Simulation summary

We ran r²SCAN on an O atom (bonded to 2 In, 1 Ga and 1 Zn at 1.90 to 2.35 Å) in InGaZnO$_{4}$ (amorphous, low density, 5.24 g/cm³) (sample 7, generated by quenching, no defect introduced) (remark: such values missed their lab check; a learned potential made the glass) and found that its ¹⁷O quadrupole coupling C_Q (eQV_zz/h) is 4.89 MHz and its quadrupole asymmetry parameter η is 0.21.